HSE06 predicts that Ti$_4$VN$_4$ (I4/m) has a calculated band gap E$_g$ of 0.00 eV.
HSE06 gives TaNbO$_5$ (P4/nmm) a calculated band gap E$_g$ of 4.18 eV.
PBEsol gives the (110) surface of Ca2NiCuSn4 (Amm2) (7.8 Å film) a calculated band gap E$_g$ of 0.00 eV.
HISS predicts that the Cd$_3$ZnS$_3$Te (010) surface (Cm) (6.2-Å-thick slab) has a calculated band gap E$_g$ of 3.23 eV.
r2SCAN gives the SrAgIn$_2$ (11$\bar{2}$0) surface (R$\bar{3}$m) (4.7-Å-thick slab) a calculated band gap E$_g$ of 0.00 eV.
HSE06 predicts that the (010) surface of CuInGa3 (P21/m) (7.8 Å film) has a calculated band gap E$_g$ of 0.00 eV.
HSE06 predicts that the La$_2$Si$_2$O$_7$ (110) surface (C2/m) (17.0-Å-thick slab) has a calculated band gap E$_g$ of 5.36 eV.
DD-PBE0 predicts that Cs$_3$KAg$_2$Sb$_2$ (Pm) has a calculated band gap E$_g$ of 1.87 eV.